{"compound": "amorphous Si3N4 with 4.3 NH2 and 4.3 NH per nm²", "system": "reaction [C2H3O2]* + Mo(NtBu)2(NMe2)2 → NMe2* + [C2H3O2]Mo(NtBu)2(NMe2) (Mo(NtBu)2(NMe2)2 = bis(tert-butylimido)bis(dimethylamido)molybdenum) at a full inhibitor layer of acetic acid (bound by AcOH + NH2* → C2H3O2* + NH3; 4.3 per nm²), less one molecule per cell,, 1.16 nm² cell, gas at 10 Pa", "method": "transition-state theory on r²SCAN+rVV10", "remark": "not checked against measurements; an unconfirmed saddle; its edge-sharing tetrahedra may be unusually reactive; one patch of a glass that a learned potential made; the slab has a lower form; with estimated vibrations", "log10 of the net rate per site in s⁻¹ at 150 °C, for this reaction in the absence of competing ones": -23.5, "log10 of the net rate per site in s⁻¹ at 250 °C, for this reaction in the absence of competing ones": -20.3, "log10 of the net rate per site in s⁻¹ at 350 °C, for this reaction in the absence of competing ones": -18.0}
{"compound": "gas-phase reaction Sn(dmamp)2 + NH3 → Sn(NH2)(dmamp) + Hdmamp", "system": "dmamp: 1-dimethylamino-2-methyl-2-propoxo", "method": "ωB97M-V//PBE0-D3(BJ)", "remark": "not checked against measurements", "enthalpy of reaction at 298 K [kJ/mol]": 85.2, "Gibbs free energy change of the reaction at 298 K and 1 bar [kJ/mol]": 67, "Gibbs free energy change of the reaction at 500 K and 1 bar [kJ/mol]": 54, "Gibbs free energy change of the reaction at 700 K and 1 bar [kJ/mol]": 39}
{"compound": "OH-terminated amorphous SiO2 (4.1 OH nm⁻²)", "system": "reaction O-H* + MoO2Cl2 → O-MoO2Cl* + HCl at a full inhibitor layer of benzotriazole (bound by benzotriazole + OH* → C6H4N3* + H2O; 2.1 per nm²), 1.45 nm² cell", "method": "ωB97M-V//r²SCAN+rVV10", "remark": "not checked against measurements; one patch of a glass that a learned potential made; the slab has a lower form", "E_TS relative to the separated reactants [eV]": 0.34, "activation energy from the adsorbed state [eV]": 1.38, "reaction energy with the products still adsorbed, referenced to the separated reactants [eV]": -0.21, "reaction energy to the fully separated products, referenced to the separated reactants [eV]": 0.21}
{"compound": "gas-phase dissociation GeH2(NMe3) → GeH2 + NMe3", "method": "PBE0-D3(BJ)//ωB97X-D3(BJ)", "remark": "not checked against measurements", "bond strength (BDE, 0 K) [eV]": 1.21}
{"compound": "amorphous In2O3", "system": "O atom (bonded to 4 In; 3.95 Å from the defect) at interstitial H (charge -1; as H on metal; nearest metals In at 1.9 Å, In at 2.0 Å, In at 2.8 Å, In at 2.8 Å and In at 3.3 Å)", "method": "LAK on r²SCAN geometries", "remark": "such values missed their lab check; a learned potential made the glass; usually not the lowest form at this charge", "C_Q (e²qQ/h) of ¹⁷O [MHz]": 5.18}
{"compound": "a-GaZnO (Ga:Zn = 1:5)", "system": "Ga atom (with a share of the trapped electrons; neighbours O at 1.84, 1.89 and 1.96 Å; nearest metal Zn at 2.35 Å; 3.86 Å from the defect) at interstitial H (charge -1; as a hydroxyl; nearest metals Zn at 2.4 Å, Zn at 2.4 Å, Zn at 2.4 Å, Ga at 2.9 Å and Zn at 2.9 Å)", "method": "HSE06 on r²SCAN geometries", "remark": "such values missed their lab check; a learned potential made the glass; metals trap two of the electrons, and in HSE06 such forms are almost never as stable as charge +1", "⁷¹Ga quadrupole coupling C_Q (eQV_zz/h) [MHz]": -26.8, "η (EFG)": 0.49}
{"compound": "Mo(110), with half a layer of O in threefold hollows (2×1)", "system": "C atom (bonded to H and 2 C; one of 5 alike) of intact adsorbed PhSH, coverage 0.89 per nm²", "method": "RPBE ΔSCF on r²SCAN+rVV10 geometries", "remark": "its lab check passed, but had no case like this", "C 1s XPS peak position on a Fermi-referenced binding-energy scale calibrated with one measured line [eV]": 284.38}
{"compound": "gas-phase reaction SnMe3(OSiH3) → SnMe3 + OSiH3", "method": "a collision-limit estimate on ωB97M(2)//PBE0-D3(BJ)", "remark": "not checked against measurements", "log10 of the upper-bound first-order rate constant (s⁻¹) in the high-pressure limit at 200 °C": -29.9, "log10 of the upper-bound first-order rate constant (s⁻¹) in the high-pressure limit at 300 °C": -21.5, "log10 of the upper-bound first-order rate constant (s⁻¹) in the high-pressure limit at 400 °C": -15.6}
{"compound": "gaseous FeOF2", "system": "name: difluorooxoiron", "method": "ωB97M-V//ωB97X-D3(BJ)", "remark": "a ground state's spin is unsure; spin-contaminated", "cation energy change on optimisation from the neutral molecule's geometry [eV]": -0.20}
{"compound": "the gas-phase reaction S(NEtMe)2 → SH(NEtMe) + MeN=CHMe", "method": "r²SCAN-D4//PBE0-D3(BJ)", "remark": "not checked against measurements", "enthalpy of reaction at 298 K [kJ/mol]": 39.0}
{"compound": "TiN(100) (clean surface)", "system": "reaction pyridine → C5H4N* + H* (by C-H scission, on the surface's metal atoms), 1.16 nm² cell, gas at 10 Pa", "method": "transition-state theory on rev-vdW-DF2//r²SCAN+rVV10", "remark": "this method missed its lab check on sticking probabilities; its electronic state is in doubt", "E_a(from adsorbed state, 250 °C) in the Arrhenius rate law [eV]": 1.05, "log k (base 10, k in s⁻¹) for the surface reaction from the adsorbed state at 250 °C": 4.1, "log k_b (base 10, backward reaction, s⁻¹) at 250 °C": 7.8, "log10 of the probability of reaction per gas-surface collision at 250 °C": -5.4}
{"compound": "[Cu(NH2OH)(OH)(H2O)3]⁺(aq)", "system": "square pyramidal, doublet, ligand bound by 1 amine N, protonated at O on N; ligand, in any protonation state: hydroxylamine", "method": "B3LYP-D4/C-PCM with no outer waters", "highest harmonic vibrational frequency [1/cm]": 3836}
{"compound": "amorphous In-Ga oxide (In:Ga = 2:1)", "system": "O atom (neighbours Ga at 1.98 Å (which has 6 O), In at 2.10 Å (6 O), In at 2.14 Å (6 O)), defect-free, quenched sample 2", "method": "r²SCAN ΔSCF", "remark": "not checked against measurements; a learned potential made the glass", "O 1s XPS binding energy shift vs. the mean over O atoms in the defect-free film [eV]": -0.58}
{"compound": "lone Ru adatom on an Al-doped Ru(0001) surface (1/4 of top-layer sites substituted)", "method": "transition-state theory on RPBE with PBEsol's prefactor", "remark": "not checked against measurements; functionals disagree on its spin; the added element's arrangement is assumed", "Γ_hop per path in the easiest direction at 25 °C [s⁻¹]": 36, "Γ_hop per path in the easiest direction at 100 °C [s⁻¹]": 5800, "Γ_hop per path in the easiest direction at 250 °C [s⁻¹]": 1.9e+06, "Γ_hop per path in the easiest direction at 400 °C [s⁻¹]": 4.7e+07}
{"compound": "hydroxylated monoclinic ZrO2(-111) facet bearing 4.5 bridging OH groups per square nanometer", "system": "reaction HfCl4 → HfCl3* + Cl*, 1.33 nm² cell", "method": "HSE06-D3(BJ)//r²SCAN+rVV10", "remark": "r2SCAN+rVV10 missed its lab check on barriers; an unconfirmed saddle; the saddle may be that of another motion", "E_TS relative to the separated reactants [eV]": -2.54}
{"compound": "gas-phase dissociative electron attachment e⁻ + Al(EtCp) → Al⁻ + EtCp", "method": "CCSD(T)//ωB97X-D3(BJ)", "remark": "not checked against measurements", "0 K thermochemical threshold energy [eV]": 3.52}